Computed values

| Crystal | System | Theory | Be 2s AO contribution to the excess-electron MO (optimized anion) [%] | I 5p AO contribution to the excess-electron MO (optimized anion) [%] | Excess-electron MO fraction outside the free atoms' occupied AO shells (optimized anion) [%] | RMS radius of the excess-electron orbital in the relaxed anion [Å] |
|---|---|---|---|---|---|---|
| gaseous BeI2 | name: beryllium diiodide | ωB97M-V//ωB97X-D3(BJ) | 49 | 18 | 30 | 2.3 |